First-principles data

Q: What does r2SCAN give for monoclinic U3Ta2NbC6 [C2/m]?
A: The principal EFG component V_zz at the Ta site is -9.69 ×10²¹ V/m², the η_Q(Ta) is 0.02, the magnitude of e²qQ/h at the Ta site is 743 MHz, the maximum tantalum nuclear quadrupole resonance (NQR) frequency is 159 MHz, the principal EFG component V_zz at the Nb site is -4.29 ×10²¹ V/m² and the η_Q(Nb) is 0.01.

Task: estimate the r2SCAN result for monoclinic Cs2Pt(CN)4Br2 [C2/c].
Answer: stiffness matrix element C11 22.2 GPa, stiffness matrix element C12 8.1 GPa, stiffness matrix element C13 1.9 GPa, stiffness matrix element C22 17.0 GPa, stiffness matrix element C23 8.0 GPa and stiffness matrix element C33 16.2 GPa

Q: What does r2SCAN give for orthorhombic Y3Si5ON9 [Pbcm]?
A: The stiffness matrix element C44 is 117 GPa, the stiffness matrix element C55 is 119 GPa and the stiffness matrix element C66 is 112 GPa.

Q: What does r2SCAN give for tetragonal KRh2SbAs [I4mm]?
A: The Sb 5p orbital occupancy per atom is 3.5, the occupied Sb 5p band center relative to the Fermi level is -3.61 eV, the As 4s orbital occupancy per atom is 1.7, the occupied As 4s band center relative to the Fermi level is -11.97 eV, the As 4p orbital occupancy per atom is 3.6 and the occupied As 4p band center relative to the Fermi level is -4.22 eV.

Task: estimate the r2SCAN result for orthorhombic Ti6Rh5Ge [Immm].
Answer: density of states at the Fermi energy 0.74 per eV per atom

Q: What does r2SCAN give for monoclinic Pd8AuZn2 [C2/m]?
A: The maximum ρλ over the transport axes is 15.7 ×10⁻¹⁶ Ω m².

Task: estimate the r2SCAN result for trigonal KCeCu2P2 [P-3m1].
Answer: formation energy from the elements -0.83 eV atom⁻¹

Task: estimate the r2SCAN+rVV10 shifted to the HSE06 gap result for monoclinic Cs2Pb2TeS2 [C2/m].
Answer: static refractive index n(0) 2.47, electronic dielectric constant 6.11, n(589 nm) 3.20, birefringence in the long-wavelength limit 0.626, birefringence at 589 nm 1.818 and direct-transition absorption onset at α = 1 × 10⁴ cm⁻¹ 1.95 eV

Task: estimate the r2SCAN result for rhombohedral Rh3Pb2Se2 [R-3m].
Answer: mean Rh Bader volume 17.2 Å^3, mean Pb Bader volume 21.9 Å^3 and mean Se Bader volume 22.5 Å^3

Q: What does r2SCAN give for monoclinic HfTeO5 [C2/c]?
A: The bandgap pressure coefficient α_P is 49.1 meV/GPa, the theoretical bandgap volume deformation potential α_V is -10.3 eV, the theoretical dE_g^dir/d ln V is -11.3 eV and the bulk modulus B is 209 GPa.

Q: What does r2SCAN give for trigonal Ac3Cu2GaO9 [P-3m1]?
A: The shortest Cu–O distance is 1.96 angstrom, the shortest Ga–O distance is 1.96 angstrom and the shortest Ac–O distance is 2.77 angstrom.

Q: What does r2SCAN give for orthorhombic Ru3Rh5 [Pmm2]?
A: The maximum ρλ over the transport axes is 10.6 ×10⁻¹⁶ Ω m².